Within PBEsol+D3(BJ), SrP6 (space group Fddd) is found to have an enthalpy of formation of -0.23 eV atom⁻¹.